First-principles data

At the HSE06 level, K$_2$NaV$_3$F$_{12}$ in No. 148 shows a largest absolute integrated magnetization in any V atomic sphere of 1.51 Bohr magnetons.

At the r²SCAN+rVV10 level, Bi2Ge2Te5 in R3m shows an average Bader volume per Bi atom of 26.8 Å^3, an average Bader volume per Ge atom of 21.8 Å^3 and an average Bader volume per Te atom of 37.6 Å^3.

At the r²SCAN+rVV10 level, CsEuSiS$_4$ in No. 19 shows a per-atom electron population of the occupied Cs(5p) states of 6.0, a DOS-weighted average of E − E$_{VBM}$ over occupied Cs 5p states of -7.42 eV, a per-atom electron population of the occupied Eu(5d) states of 1.7, a per-atom electron population of the occupied Eu(4f) states of 6.4, a DOS-weighted average of E − E$_{VBM}$ over occupied Eu 4f states of -0.97 eV and a per-atom electron population of the occupied Si(3p) states of 2.2.

According to r²SCAN+rVV10, C$_{14}$H$_{22}$O$_4$ in No. 4 has a calculated E$_g$^dir of 6.00 eV.

At the r2SCAN level, LaYO$_2$Se in No. 11 shows a selenium electric field gradient (V$_{zz}$) of 3.99 ×10²¹ V/m² and a η$_Q$(Se) of 0.86.

According to r2SCAN, Hf$_3$Zr$_2$ in No. 63 has a ħω_p of 3.69 eV, a root-mean-square Fermi velocity of 4.27 ×10⁵ m/s, a ρλ of 16.3 ×10⁻¹⁶ Ω m², a lowest free-carrier plasma energy of 3.23 eV, a maximum plasma energy ħω_p of 4.04 eV and a ρ × λ (best axis) of 12.5 ×10⁻¹⁶ Ω m².

According to r²SCAN+rVV10 shifted to the HSE06 gap, Sr$_3$SeS$_2$ in No. 71 has a direct absorption onset at α = 1 μm⁻¹ of 3.76 eV, a calculated absorption onset relative to the band gap of 0.52 eV, a direct absorption onset at α = 10 μm⁻¹ of 3.97 eV, an absorption coefficient at 589 nm from direct transitions of 0.00 per μm and an ideal solar cell efficiency for a 0.5 μm thick absorber with direct absorption only of 0.4 %.

At the r2SCAN level, Rb$_3$Li$_2$ZnF$_9$ in No. 164 shows a calculated E$_{gap}$ of 0.00 eV.